Zr3AlC2 MAX phase (P63/mmc), Se substituting for C, 1 in 12 | DFT-r2SCAN | N(E) within ~0.4 eV of EF: 0.290 states/eV per atom
HfCuZn (P-6m2) | v2-sregTM | N(E) within ~0.4 eV of EF: 0.741 states/eV per atom
hexagonal HfScNbB₆ (P6̄m2) | DFT-PBEsol | N(E) within ~0.4 eV of EF: 0.114 states/eV per atom | G_Hill: 252.1 GPa | Hill-averaged Young's modulus: 571.4 GPa | largest normal-mode wavenumber at the simulation cell's Brillouin-zone center: 844.4 1/cm | formation energy referenced to the P6/mmm phases of Sc₂NbB₆ and Hf₂NbB₆: -33.03 meV/atom | Poisson's ratio (Voigt–Reuss–Hill average): 0.133
TaNb2N3 (Imm2), W substituting for Nb (site 2 of 2), 1 in 8 | TM | N(E) within ~0.4 eV of EF: 0.110 states/eV per atom